Computed values

When monoclinic Hf$_4$Ta$_2$C$_5$ (space group C2/m) is calculated with r2SCAN meta-GGA, the net magnetic moment μ is 0.00 Bohr magnetons per atom.